With GLLB-SC, we obtain for rhombohedral Rb2CaSe2O8 [R-3m, No. 166] (remark: doubtful) a directional harmonic mean hole mass ⟨1/m_h*⟩⁻¹ of 7.039 mₑ. Calculations on monoclinic C6H18Si2Po [C2/c, No. 15] with r2SCAN+D3(BJ) yield a directional harmonic mean hole mass ⟨1/m_h*⟩⁻¹ of 2.719 mₑ. With r²SCAN, we obtain for cubic NaMoGa2F6 [Fm-3m, No. 225] (remark: doubtful) a directional harmonic mean hole mass ⟨1/m_h*⟩⁻¹ of 7.037 mₑ. Calculations on tetragonal AuInGeS4 [I-4, No. 82] with r²SCAN yield a directional harmonic mean hole mass ⟨1/m_h*⟩⁻¹ of 0.464 mₑ. Calculations on monoclinic CaNbVO6 [Cm, No. 8] with TASK (remark: doubtful) yield a directional harmonic mean hole mass ⟨1/m_h*⟩⁻¹ of 4.494 mₑ. With GGA-PBEsol, we obtain for tetragonal MgPb4SSe4 [I4/m, No. 87] a directional harmonic mean hole mass ⟨1/m_h*⟩⁻¹ of 0.183 mₑ. With PBEsol+D3(BJ), we obtain for CsRbTeSe [P3m1] a directional harmonic mean hole mass ⟨1/m_h*⟩⁻¹ of 1.854 mₑ. With GGA-PBEsol, we obtain for rhombohedral RbCN [R3m, No. 160] (constrained to the KCN lattice) a directional harmonic mean hole mass ⟨1/m_h*⟩⁻¹ of 1.980 mₑ. Calculations on monoclinic MgSn2Br6 [C2/m, No. 12] with r2SCAN+rVV10 yield a directional harmonic mean hole mass ⟨1/m_h*⟩⁻¹ of 1.055 mₑ, a Hill-averaged shear modulus G_H of 8.69 GPa, a Hill-averaged Young's modulus of 22.56 GPa and a ν_H of 0.298. With r²SCAN, we obtain for rhombohedral AgAu3Al4O8 [R-3m, No. 166] a directional harmonic mean hole mass ⟨1/m_h*⟩⁻¹ of 0.413 mₑ, a Hill-averaged shear modulus G_H of 76.64 GPa, a Hill-averaged Young's modulus of 202.5 GPa, a single-crystal elastic constant C11 of 325.5 GPa and a single-crystal elastic constant C12 of 99.33 GPa. Calculations on rhombohedral NaLi2CrF6 [R-3, No. 148] with MS1 (remark: doubtful) yield a directional harmonic mean hole mass ⟨1/m_h*⟩⁻¹ of 8.328 mₑ. Calculations on SiSn [F-43m] with LDA yield a directional harmonic mean hole mass ⟨1/m_h*⟩⁻¹ of 0.061 mₑ. Calculations on rhombohedral La2GeCl2 [R-3m, No. 166] (biaxially strained by +2.4% in the (0001) plane) with r2SCAN+D3(BJ) (remark: doubtful: two programs disagree under rev-vdW-DF2) yield a directional harmonic mean hole mass ⟨1/m_h*⟩⁻¹ of 0.871 mₑ. With MS2, we obtain for Cs2SiH6 [Fm-3m] (-2% uniaxial strain along [001]) (remark: doubtful) a directional harmonic mean hole mass ⟨1/m_h*⟩⁻¹ of 2.093 mₑ. With rVV10, we obtain for monoclinic C6H9N3S2 [P2_1, No. 4] (biaxially strained by +1.2% in the (001) plane) (remark: doubtful) a directional harmonic mean hole mass ⟨1/m_h*⟩⁻¹ of 4.289 mₑ. With r2SCAN+D3(BJ), we obtain for As2O3 [R3m] a directional harmonic mean hole mass ⟨1/m_h*⟩⁻¹ of 1.168 mₑ.